Simulation summary

[r2SCAN] NiRhAu₂ (space group P4mm): ratio of absorption cross-section to particle volume for a small sphere suspended in water at wavelengths of 400 to 700 nm = 16 μm²/μm³, ratio of absorption cross-section to particle volume for a small sphere suspended in water at wavelengths of 700 to 1350 nm = 3.2 μm²/μm³
[r2SCAN] BaSrGa₂ (space group P4/mmm): ratio of absorption cross-section to particle volume for a small sphere suspended in water at wavelengths of 400 to 700 nm = 28 μm²/μm³, ratio of absorption cross-section to particle volume for a small sphere suspended in water at wavelengths of 700 to 1350 nm = 7.0 μm²/μm³
[r2SCAN] TaMo5 (space group Cmmm): ratio of absorption cross-section to particle volume for a small sphere suspended in water at wavelengths of 400 to 700 nm = 9.4 μm²/μm³, ratio of absorption cross-section to particle volume for a small sphere suspended in water at wavelengths of 700 to 1350 nm = 4.0 μm²/μm³
[r2SCAN] MgRhZn₄ (space group F-43m): ratio of absorption cross-section to particle volume for a small sphere suspended in water at wavelengths of 400 to 700 nm = 11 μm²/μm³, ratio of absorption cross-section to particle volume for a small sphere suspended in water at wavelengths of 700 to 1350 nm = 7.7 μm²/μm³
[r2SCAN] CrCoPt₂ (space group I4/mmm): ratio of absorption cross-section to particle volume for a small sphere suspended in water at wavelengths of 400 to 700 nm = 13 μm²/μm³, ratio of absorption cross-section to particle volume for a small sphere suspended in water at wavelengths of 700 to 1350 nm = 3.1 μm²/μm³
[r2SCAN] Nb₂VRh₉ (space group P4/mmm): ratio of absorption cross-section to particle volume for a small sphere suspended in water at wavelengths of 400 to 700 nm = 6.3 μm²/μm³, ratio of absorption cross-section to particle volume for a small sphere suspended in water at wavelengths of 700 to 1350 nm = 2.3 μm²/μm³
[r2SCAN] Sc₂AuAl (space group Amm2): ratio of absorption cross-section to particle volume for a small sphere suspended in water at wavelengths of 400 to 700 nm = 23 μm²/μm³, ratio of absorption cross-section to particle volume for a small sphere suspended in water at wavelengths of 700 to 1350 nm = 5.4 μm²/μm³
[r2SCAN] Zr6IrAs2 (space group P-62m): ratio of absorption cross-section to particle volume for a small sphere suspended in water at wavelengths of 400 to 700 nm = 15 μm²/μm³, ratio of absorption cross-section to particle volume for a small sphere suspended in water at wavelengths of 700 to 1350 nm = 4.0 μm²/μm³
[r2SCAN] LaPdGa₃ (space group Cmcm): ratio of absorption cross-section to particle volume for a small sphere suspended in water at wavelengths of 400 to 700 nm = 15 μm²/μm³, ratio of absorption cross-section to particle volume for a small sphere suspended in water at wavelengths of 700 to 1350 nm = 5.7 μm²/μm³
[r2SCAN] Y2Ru2Si2B (space group C2/m): ratio of absorption cross-section to particle volume for a small sphere suspended in water at wavelengths of 400 to 700 nm = 13 μm²/μm³, ratio of absorption cross-section to particle volume for a small sphere suspended in water at wavelengths of 700 to 1350 nm = 6.2 μm²/μm³
[r2SCAN] TiNb₄Rh₅ (space group P4/mmm): ratio of absorption cross-section to particle volume for a small sphere suspended in water at wavelengths of 400 to 700 nm = 10 μm²/μm³, ratio of absorption cross-section to particle volume for a small sphere suspended in water at wavelengths of 700 to 1350 nm = 4.6 μm²/μm³
[r2SCAN] CaNi₂Cu₃ (space group P6/mmm): ratio of absorption cross-section to particle volume for a small sphere suspended in water at wavelengths of 400 to 700 nm = 17 μm²/μm³, ratio of absorption cross-section to particle volume for a small sphere suspended in water at wavelengths of 700 to 1350 nm = 6.1 μm²/μm³
[r2SCAN] Pd₂AuTe₃ (space group P-3m1): ratio of absorption cross-section to particle volume for a small sphere suspended in water at wavelengths of 400 to 700 nm = 15 μm²/μm³, ratio of absorption cross-section to particle volume for a small sphere suspended in water at wavelengths of 700 to 1350 nm = 3.1 μm²/μm³
[r2SCAN] Ca₂NiPt₂ (space group Immm): ratio of absorption cross-section to particle volume for a small sphere suspended in water at wavelengths of 400 to 700 nm = 18 μm²/μm³, ratio of absorption cross-section to particle volume for a small sphere suspended in water at wavelengths of 700 to 1350 nm = 6.4 μm²/μm³
[r2SCAN] Fe₂CoGaN (space group P4/mmm): ratio of absorption cross-section to particle volume for a small sphere suspended in water at wavelengths of 400 to 700 nm = 13 μm²/μm³, ratio of absorption cross-section to particle volume for a small sphere suspended in water at wavelengths of 700 to 1350 nm = 6.2 μm²/μm³
[r2SCAN] Sc2Pd7Au3 (space group Fmmm): ratio of absorption cross-section to particle volume for a small sphere suspended in water at wavelengths of 400 to 700 nm = 13 μm²/μm³, ratio of absorption cross-section to particle volume for a small sphere suspended in water at wavelengths of 700 to 1350 nm = 4.7 μm²/μm³
[r2SCAN] Sr₂AgGa₃Sn₄ (space group P-4m2): ratio of absorption cross-section to particle volume for a small sphere suspended in water at wavelengths of 400 to 700 nm = 12 μm²/μm³, ratio of absorption cross-section to particle volume for a small sphere suspended in water at wavelengths of 700 to 1350 nm = 4.9 μm²/μm³
[r2SCAN] CaZrB₄ (space group P6/mmm): ratio of absorption cross-section to particle volume for a small sphere suspended in water at wavelengths of 400 to 700 nm = 14 μm²/μm³, ratio of absorption cross-section to particle volume for a small sphere suspended in water at wavelengths of 700 to 1350 nm = 8.2 μm²/μm³
[r2SCAN] BaPdPtIn₅ (space group Imm2): ratio of absorption cross-section to particle volume for a small sphere suspended in water at wavelengths of 400 to 700 nm = 20 μm²/μm³, ratio of absorption cross-section to particle volume for a small sphere suspended in water at wavelengths of 700 to 1350 nm = 3.6 μm²/μm³
[r2SCAN+rVV10] Zr₃TaSe₈ (space group R-3m): ratio of absorption cross-section to particle volume for a small sphere suspended in water at wavelengths of 400 to 700 nm = 19 μm²/μm³, ratio of absorption cross-section to particle volume for a small sphere suspended in water at wavelengths of 700 to 1350 nm = 2.2 μm²/μm³
[r2SCAN] TiRu₃Be₈ (space group P3m1): ratio of absorption cross-section to particle volume for a small sphere suspended in water at wavelengths of 400 to 700 nm = 10 μm²/μm³, ratio of absorption cross-section to particle volume for a small sphere suspended in water at wavelengths of 700 to 1350 nm = 4.1 μm²/μm³
[r2SCAN] Pd₄AuBi (space group C2/m): ratio of absorption cross-section to particle volume for a small sphere suspended in water at wavelengths of 400 to 700 nm = 18 μm²/μm³, ratio of absorption cross-section to particle volume for a small sphere suspended in water at wavelengths of 700 to 1350 nm = 4.5 μm²/μm³
[r2SCAN] ScCuAu (space group I4mm): ratio of absorption cross-section to particle volume for a small sphere suspended in water at wavelengths of 400 to 700 nm = 15 μm²/μm³, ratio of absorption cross-section to particle volume for a small sphere suspended in water at wavelengths of 700 to 1350 nm = 6.7 μm²/μm³
[r2SCAN] LaAu₄InAl₂ (space group R-3m): ratio of absorption cross-section to particle volume for a small sphere suspended in water at wavelengths of 400 to 700 nm = 13 μm²/μm³, ratio of absorption cross-section to particle volume for a small sphere suspended in water at wavelengths of 700 to 1350 nm = 4.3 μm²/μm³